DFT-r2SCAN gives Si2SeO3 in C2 a mean bond length at the O site for 2-fold coordination of 1.622 Å and a mean bond length at the Se site for 2-fold coordination of 2.252 Å.
DFT-r2SCAN predicts that SiSO in I212121 has a mean bond length at the O site for 2-fold coordination of 1.634 Å.
DFT-PBEsol gives CaRu2S4O2 in C2 a mean bond length at the O site for 2-fold coordination of 1.980 Å and a mean bond length at the S site for 2-fold coordination of 2.324 Å.
DFT-r2SCAN gives Ge4S5O3 in P1 (remark: doubtful: two programs disagree under PBEsol) a mean bond length at the O site for 2-fold coordination of 1.769 Å.